DFT results

Calculations on wurtzite-structure AlN containing 25 at.% calcium and 12.5 at.% tantalum relative to total cations (zero stress, single Al₃₀Ca₁₂Ta₆N₄₈ SQS, homogeneous polarization switching via the nonpolar h-BN-like phase) with r²SCAN+rVV10 yield a V/N_cation at the transition state of 23.51 Å^3, a c/a ratio at the transition state of 1.247 and a computed band gap (at the transition state) of 1.37 eV.
With scalar-relativistic LDA, we obtain for a free pair of neutral potassium and antimony atoms (lowest state found, referenced to the free atoms) (remark: not checked against measurements) an interaction potential at an internuclear distance of 1.2 Å of 76.75 eV, an interaction potential at an internuclear distance of 1.3 Å of 52.15 eV, an interaction potential at an internuclear distance of 1.4 Å of 35.26 eV, an interaction potential at an internuclear distance of 1.5 Å of 23.80 eV, an interaction potential at an internuclear distance of 1.6 Å of 16.05 eV and an interaction potential at an internuclear distance of 1.8 Å of 7.277 eV.
With PBE0-D3(BJ)//ωB97X-D3(BJ), we obtain for the gas-phase dissociation WO2(OiPr)2 → WO(OiPr)2 + O (remark: not checked against measurements) a bond dissociation energy D_0 of 6.96 eV.
Calculations on an O atom (bonded to 3 In and 1 Ga at 1.91 to 2.35 Å) in amorphous In-Ga oxide (In:Ga = 1:1) (defect-free, quenched sample 2) with r²SCAN with semicore states (remark: such values missed their lab check; a learned potential made the glass) yield a ¹⁷O NMR quadrupolar coupling parameter C_Q of -3.44 MHz.
With HSE06-D3(BJ)//r²SCAN+rVV10 with a ωB97M-V cluster correction, we obtain for the reaction PH3(g) → PH2* + H* (dissociative adsorption) at two bonded surface atoms (bare Si and bare Si) on otherwise hydrogen-terminated Si(110) surface (cell cross-section 1.25 nm² parallel to the surface) (remark: not checked against measurements) an adsorption energy before reaction (negative if bound) of -1.09 eV and an E_rxn (product vs. separated reactants) of -2.46 eV.
With GGA-PBEsol, we obtain for SrTiO₃ perovskite ((111) epilayer, in-plane strain ε∥ = -0.5%, space group P1, pseudocubic a ≤ b ≤ c) (remark: the same calculation in PBEsol on the r2SCAN+rVV10 structure missed its lab check; its symmetry isn't settled) a clamped-ion permittivity ε∞,a of 6.23, an electronic dielectric constant ε∞ along b of 6.20 and a c-axis electronic dielectric constant of 6.29.
With scalar-relativistic MP2, we obtain for a free pair of neutral chlorine and hafnium atoms (energy: CM frame, scattering: classical, potential: repulsive part, state: lowest found) (remark: not checked against measurements) a momentum transfer cross-section σmt at a collision energy of 100 eV of 4.11 Å², a momentum transfer cross-section σmt at a collision energy of 300 eV of 2.53 Å², a momentum transfer cross-section σmt at a collision energy of 1000 eV of 1.34 Å² and a momentum transfer cross-section σmt at a collision energy of 3000 eV of 0.692 Å².
Calculations on the reaction Hf(NMe2)4 → Hf(NMe2)3* + NMe2* (Hf(NMe2)4 = tetrakis(dimethylamido)hafnium) at a full inhibitor layer of C6H6 (bound by C6H6 → C6H6*; 2.5 per nm²), less one molecule per cell, on Ru(0001) (clean surface) (lateral cell area 1.57 nm², under 10 Pa of gas) with transition-state theory on rev-vdW-DF2//r²SCAN+rVV10 (remark: not checked against measurements; the inhibitors move aside, over an unknown barrier; the product can fall back, so it assumes a further step that takes 1 s; with estimated vibrations) yield a log10 of the net turnover frequency in s⁻¹ at 150 °C, neglecting competing reactions of -9.7, a log10 of the net turnover frequency in s⁻¹ at 250 °C, neglecting competing reactions of -11.7 and a log10 of the net turnover frequency in s⁻¹ at 350 °C, neglecting competing reactions of -13.0.